Calculations on YLaAl₄ (F4̄3m, cubic) with hybrid DFT (HSE06) yield a calculated band gap of 0.0 eV. With hybrid DFT (HSE06), we obtain for CoPS (Pca2₁, orthorhombic) a calculated band gap of 2.1 eV. Experimentally, CoPS (pyrite-type derivative, tetragonal) has a band gap of 0.4 eV (298 K). Calculations on HfPd2Se6 (C2/m) (+2% biaxial strain in the (010) plane, other dimensions held) with hybrid DFT (HSE06) yield a calculated band gap of 0.5 eV. With SOGGA, we obtain for Hf₂ZnAl (Pmmm, orthorhombic) a calculated band gap of 0.0 eV. With AM05, we obtain for W2C (P-31m) (+1.6% uniaxial strain along [0001]) a calculated band gap of 0.0 eV. Measurements on unstrained W2C (hexagonal) find a band gap of 0 eV (a metal, no gap). With v2-sregTM, we obtain for Cr₃CP (Cmcm, orthorhombic) (spins antiparallel between neighbouring (100) planes) a calculated band gap of 0.0 eV. With DFT (r2SCAN), we obtain for InSnCu₂ (P3̄m1, trigonal) (P3̄m1-ordered, unlike-pair fraction 50%) a calculated band gap of 0.0 eV. Calculations on Y₃ScGeBiS₂ (Pm, monoclinic) with hybrid DFT (HSE06) yield a calculated band gap of 0.0 eV. With hybrid DFT (HSE06), we obtain for Pt₃Cu₄ (R3m, rhombohedral) a calculated band gap of 0.0 eV. With SOGGA11, we obtain for CuSn₂As₃ (Cc, monoclinic) (+4.5% [100]/[010] shear strain) a calculated band gap of 0.0 eV. With DFT-LDA, we obtain for Ba₃MgTa₂O₉ (P3̄m1, trigonal) (P = 3 GPa) a calculated band gap of 3.3 eV. Calculations on PuAl₃ (R3̄m, rhombohedral) (under uniaxial strain of +3.6% in the [112̄0] direction) with HISS (remark: not the ground state) yield a calculated band gap of 0.0 eV. With hybrid DFT (HSE06), we obtain for hexagonal VB₂ a calculated band gap of 0.0 eV. Experimentally, it has a band gap of 0 eV (a metal, no gap). Calculations on PtCu₂Al₃ (P3̄m1, trigonal) with DFT-LDA yield a calculated band gap of 0.0 eV. With DFT (r2SCAN), we obtain for Mg₂In₃ (R3̄m, rhombohedral) a calculated band gap of 0.0 eV. With HISS, we obtain for C₆H₁₂N₂O₈ (P1̄, triclinic) (P = 4 GPa) a calculated band gap of 6.5 eV. With DFT (r2SCAN), we obtain for CsBiS2 (R3m) (on the lattice of RbBiS2) a calculated band gap of 1.4 eV. Measurements on unstrained CsBiS2 (β, CsSbS2 type, P21/c) find a band gap of 1.43 eV. With hybrid DFT (HSE06), we obtain for Nb₅Si₃ (I4/mcm, tetragonal) (P = 4 GPa) a calculated band gap of 0.0 eV. In experiments on Nb5Si3 (I4/mcm) at ambient pressure, the band gap is 0 eV (metallic, no gap). Calculations on Ga4Al3P4As3 (Imm2) with DFT-LDA yield a calculated band gap of 1.1 eV. With DFT (PBEsol), we obtain for TlMgSbBr₆ (P312, trigonal) a calculated band gap of 2.5 eV. Calculations on Li₇Mg₅Ni₄Ag₂ (Cm, monoclinic) ((001)-plane biaxial strain: +1%, cell clamped out of plane) with hybrid DFT (HSE06) yield a calculated band gap of 0.0 eV. Calculations on K2AgCl (Cmcm) (+6.75% shear strain between [001] and [100]) with mBJ yield a calculated band gap of 0.0 eV. With MVS, we obtain for ScRhPtSn (I4̄m2, tetragonal) ((110)-plane biaxial strain: +4.5%, cell clamped out of plane) a calculated band gap of 0.0 eV. With hybrid DFT (HSE06), we obtain for Ti₂RuNi₂Si₅ (I4mm, tetragonal) (I4mm-ordered, unlike-pair fraction 56%) a calculated band gap of 0.0 eV. Calculations on C₆H₄S₄ (P1̄, triclinic) with HSE06+D3(BJ) (remark: doubtful: the cell isn't fully relaxed) yield a calculated band gap of 2.6 eV. Calculations on Pu₄SeS₃ (Pm3̄m, cubic) (+2.4% (001) biaxial strain) with DFT (PBEsol) yield a calculated band gap of 0.0 eV. With GW (G₀W₀@PBEsol), we obtain for PbCd₄Te₅ (R3m, rhombohedral) a calculated band gap of 1.4 eV. Calculations on C10H6N2O2 (P-1) with r2SCANh yield a calculated band gap of 2.6 eV. Calculations on Cs₄MgCdPb₂ (C2/m, monoclinic) with r2SCAN+rVV10 yield a calculated band gap of 0.4 eV. With hybrid DFT (HSE06), we obtain for YRhH₆ (R3̄m, rhombohedral) (under uniaxial strain of -1% in the [0001] direction) a calculated band gap of 1.9 eV. With SOGGA11, we obtain for LiCd₃Ta₂Pd₁₈ (I4mm, tetragonal) a calculated band gap of 0.0 eV. With rev-vdW-DF2, we obtain for SnPt2Se6 (C2/m) (+1% uniaxial strain along [010], other dimensions held) a calculated band gap of 0.3 eV.